Computed values

According to PET-OMat-S (machine-learned potential), hexagonal HIV (P6₃/mmc) (at 4 GPa) has a volume of 21.3 Å3/atom.

At the TPSS level, cubic MnV (Pm3̄m) (remark: doubtful) shows a DOS within ~0.2 eV of EF of 0.315 states/eV per atom.